ωB97M-V//ωB97X-D3(BJ) gives the gas-phase electron-impact dissociative ionization TeCl + e⁻ → Te⁺ + Cl + 2e⁻ (remark: not checked against measurements) an E_th (thermochemical, 0 K) of 11.65 eV.
B2GP-PLYP-D3(BJ)//ωB97X-D3(BJ) gives the process e⁻ + Pt(CO)₃(PH₃) → Pt(CO)₃⁻ + PH₃ (DEA, gas phase) (remark: not checked against measurements) an E_th (thermochemical, 0 K) of -0.50 eV.
HSE06 on r²SCAN geometries gives a Ga atom (bonded to 5 O; 2.93 Å from the defect) at interstitial H (charge -1; as a hydroxyl; nearest metals Zn at 2.6 Å, Ga at 2.6 Å, In at 2.8 Å, Ga at 2.9 Å and Zn at 3.3 Å) in amorphous phase of In-Ga-Zn-O with 3:2:1 cation stoichiometry (remark: such values missed their lab check; a learned potential made the glass; metals trap two of the electrons, and in HSE06 such forms are almost never as stable as charge +1; includes a lasting rearrangement of the glass) a ⁷¹Ga C_Q of 25.1 MHz.
rev-vdW-DF2 predicts that CH₂/Rh(111) has a minimum bond length from adsorbed-species carbon to surface rhodium of 2.02 Å, a minimum bond length from adsorbed-species hydrogen to surface rhodium of 1.81 Å and a length of the longest C-H bond within the adsorbed species of 1.20 Å.
rev-vdW-DF2//r²SCAN+rVV10 predicts that tetrakis(ethylmethylamido)hafnium adsorbed on bare Pt(111) slab (slab cell with a surface area of 1.07 nm²) (remark: this method missed its lab check on desorption; crowded by its periodic images; its electronic state is in doubt) has an adsorption energy of the intact molecule, negative when bound of -3.41 eV.
r²SCAN+rVV10 gives HI adsorbed on bare Ru(0001) (coverage 0.99 per nm², intact) (remark: this method missed its lab check; at best metastable, as a reacted form is lower in r2SCAN+rVV10) an E_ads (negative for stable adsorption) of -0.88 eV.
transition-state theory on PBEsol with r²SCAN+rVV10's prefactor predicts that a single Cu adatom on Si(111), with one H on each top Si atom (remark: the same calculation in r2SCAN+rVV10 missed its lab check on barriers; the adatom is metastable, as it's lower once it enters or rearranges the surface; only a scale, as the barrier is under 3 kT) has an adatom hop rate per path along the easy diffusion direction at 250 °C of 1.4e+11 s⁻¹ and an adatom hop rate per path along the easy diffusion direction at 400 °C of 2.8e+11 s⁻¹.
harmonic transition-state theory on r²SCAN+rVV10//rev-vdW-DF2 gives the reaction TaCp(CO)4* + H* → Ta(CO)4* + CpH* on Al-terminated Al3Ta(110) (remark: the same calculation in rev-vdW-DF2 missed its lab check on barriers; the surface itself rearranges; only an estimate, as no saddle converged) a log10 of the site-normalized forward rate constant in s⁻¹ at unit coverages, 200 °C of -8.1, a log10 of the site-normalized forward rate constant in s⁻¹ at unit coverages, 300 °C of -4.3, a log10 of the site-normalized forward rate constant in s⁻¹ at unit coverages, 400 °C of -1.5 and a log10 of the backward rate constant in site⁻¹ s⁻¹ at 300 °C and unit coverages of -11.5.
optB86b-vdW on r²SCAN geometries gives Al at the N position in diniobium nitride (Nb₂N) (P-31m) (lowest-energy inequivalent site, rich limits bounded by the elemental phases or spontaneous vacancy formation, competing compounds not considered) (remark: not checked against measurements) an E_sol(Al), Nb-rich, μ_Al = E_bulk(Al) of 3.56 eV and an E_sol(Al), N-rich, μ_Al = E_bulk(Al) of 6.71 eV.
HSE06 (relaxed in HSE06) predicts that one N atom replacing one O atom in amorphous In-Zn oxide (In:Zn atomic ratio 1:1) (at the oxygen site bound to zinc at 1.86 and 1.88 Å and to indium at 2.07 Å before defect formation) (remark: a learned potential made the glass; not checked against measurements, and a related check on crystals missed; one site in one model) has a (0/+1) CTL below the CBM of 0.85 eV and a (0/+1) CTL above the VBM of 1.11 eV.
transition-state theory on r²SCAN+rVV10 (no better than guessing on published processes) gives the initial uptake of AlCl3 after the inhibitor butanethiol (100 Pa; a layer with a one-molecule gap in each cell wherever it stays) on bare Cu(111) versus amorphous SiO2 with 4.1 OH per nm² (precursor at 10 Pa) (remark: this method missed its lab check on sticking probabilities; first steps on ideal surfaces, not a film's selectivity; one patch of a glass that a learned potential made; the limits are for a further step that takes 1 s or no time; the reference surface relaxed to a lower form; the slab has a lower form; this approach missed its lab check on selectivity; uptake on Cu(111) is rough; uptake on SiO2 may be too high) a lower bound on the base-10 logarithm of the uptake rate on Cu(111) relative to SiO₂ at 150 °C of -5.2, a lower bound on the base-10 logarithm of the uptake rate on Cu(111) relative to SiO₂ at 250 °C of -7.3, an upper limit of the log10 uptake-rate ratio Cu(111)/SiO₂ at 150 °C of -2.1 and an upper limit of the log10 uptake-rate ratio Cu(111)/SiO₂ at 250 °C of -2.5.
scalar-relativistic r²SCAN predicts that an isolated pair of neutral Ag and Hg atoms (lowest electronic state found, spin-unrestricted) has a spin-squared expectation value ⟨S²⟩ at 0.4 Å of 0.76, a spin-squared expectation value ⟨S²⟩ at 0.45 Å of 0.75, a spin-squared expectation value ⟨S²⟩ at 0.5 Å of 1.76, a spin-squared expectation value ⟨S²⟩ at 0.6 Å of 0.75, a spin-squared expectation value ⟨S²⟩ at 0.7 Å of 0.76 and a spin-squared expectation value ⟨S²⟩ at 0.8 Å of 0.76.
LAK on r²SCAN geometries gives an In atom (bonded to 5 O; 3.78 Å from the defect) at interstitial H (charge -1; as a hydroxyl; nearest metals Zn at 2.3 Å, Zn at 2.6 Å, In at 2.9 Å, In at 3.0 Å and In at 3.3 Å) in amorphous InGaZnO4 of low density (5.24 g/cm³) (remark: such values missed their lab check, which had only other elements; a learned potential made the glass; metals trap two of the electrons, and in HSE06 such forms are almost never as stable as charge +1) a C_Q(¹¹⁵In) of -345 MHz.
transition-state theory on r²SCAN+rVV10 (no better than guessing on published processes) gives the initial uptake of Mo(CO)6 after the inhibitor aniline (100 Pa; a full layer wherever it stays) on bare Mo(110) versus amorphous Si3N4 with 4.3 NH2 and 4.3 NH per nm² (precursor at 10 Pa) (remark: this method missed its lab check on sticking probabilities; first steps on ideal surfaces, not a film's selectivity; one patch of a glass that a learned potential made; the slab has a lower form; this approach missed its lab check on selectivity; uptake on Mo(110) may be too low) a lg of the substrate-to-substrate uptake rate ratio, Mo(110) divided by Si₃N₄, T = 150 °C of -4.9, a lg of the substrate-to-substrate uptake rate ratio, Mo(110) divided by Si₃N₄, T = 250 °C of -4.6 and a lg of the substrate-to-substrate uptake rate ratio, Mo(110) divided by Si₃N₄, T = 350 °C of -4.4.
r²SCAN+rVV10 gives the reaction O-H* + Zr(NEtMe)4 → O-Zr(NEtMe)3* + HNEtMe (first ligand exchange) on α-Al₂O₃(0001), hydroxylated, 15.3 bridging OH groups/nm² (lateral cell area of 1.37 nm²) (remark: not checked against measurements) a reactant adsorption energy (negative if bound) of -1.37 eV, an energy change from the separated reactants to the separated products, at the energetically preferred site found of -2.20 eV and an energy of reaction from isolated reactants to adsorbed products, before any product desorbs of -0.91 eV.
r²SCAN gives H at the N position in yttrium aluminum nitride (YAl₃N₄) (Cm) (ordered alloy, 2a site coordinated by 2 Al and 2 Y at an average distance of 1.99 Å) a hydrogen Bader net charge at a total defect charge of +2 of -0.79 e, a hydrogen Bader net charge at a total defect charge of +1 of -0.83 e and a hydrogen Bader net charge at a total defect charge of 0 of -0.82 e.
PBE0-D3(BJ)//ωB97X-D3(BJ) predicts that the gas-phase ion-pair formation e⁻ + Ga(EtCp)Me2 → Ga(EtCp)Me⁺ + CH3⁻ + e⁻ (remark: not checked against measurements) has an E_th (thermochemical, 0 K) of 8.32 eV.
harmonic transition-state theory on rev-vdW-DF2 gives the surface reaction TiBr(ads) → Ti(ads) + Br(ads) on Al-terminated Al₃Ti(110) (remark: this method missed its lab check on barriers; the saddle has no imaginary mode on a rigid slab; the program warned about an electronic state) a log10 of the backward rate constant in site⁻¹ s⁻¹ at 300 °C and unit coverages of 9.4.
rev-vdW-DF2 gives subsurface interstitial H under the Al-terminated γ-TiAl(110) surface (indices of the four-atom cell, 1.5 H atoms/nm², most stable site 2.15 to 4.3 Å deep) a largest shift in a host atom's position of 0.11 Å and a host-lattice distortion energy E_dist of 0.09 eV.
ωB97M-V/SMD//B3LYP-D4 with no outer waters predicts that [Zn(NH₃)₅]²⁺ dissolved in water (singlet, trigonal-bipyramidal structure) has a HOMO eigenvalue of -10.129 eV, an orbital energy of the possibly diffuse LUMO of 0.687 eV, a continuum solvation free energy ΔG_solv of -801.1 kJ mol⁻¹ and an electric dipole moment with respect to the center of mass of 0.20 D.
r²SCAN gives F occupying the oxygen site in amorphous 2:1:3 In-Ga-Zn oxide (remark: a learned potential made the glass; not checked against measurements; some of its traps are shallow in r2SCAN, and may ionise in a larger cell) a transition energy E(+1/-1), standard deviation over sites of 0.31 eV.
B3LYP-D4/C-PCM predicts that the first intermediate in the aqueous oxidation of the Si-Si bond of SiH2(OH)-Si(SiH3)3 (a cluster model of silicon) by H2O2 (3 further explicit waters, etchant at 1 mol/L, multistep oxidation; at this point: adduct) (remark: a structure keeps a stray imaginary mode) has a Si–Si distance to the leaving group of 2.373 Å.
HSE06 (partly with r²SCAN force constants) + T-matrix and Boltzmann transport predicts that Zn at the Ga position in zinc-blende gallium arsenide (q = -1, defect density 1×10²⁰ cm⁻³, without phonon-carrier scattering) (remark: the same calculation in r2SCAN missed its lab check on dopants that give free carriers; the defect's scattering is probably a little low; the change in the bonds probably reaches beyond the atoms calculated) has a phonon thermal conductivity at 200 K of 62.8 W/m·K, a phonon thermal conductivity at 400 K of 30.1 W/m·K and a phonon thermal conductivity at 600 K of 19.3 W/m·K.
ωB97M-V/SMD//B3LYP-D4 gives the first transition state in the aqueous cleavage of the Si-Sb bond of SiH2(OH)-SbH2 (a cluster model of antimony-doped silicon) by HF (3 further explicit waters, etchant at 1 mol/L, associative path; at this point: Si-F forms and 2 H transfers) a Wiberg bond index of the Si–Sb bond to the leaving group of 0.93, an IAO partial charge of the central Si of 0.91 e, an intrinsic atomic orbital (IAO) charge of the departing antimony of 0.08 e and a Wiberg index of the developing Si···F bond of 0.32.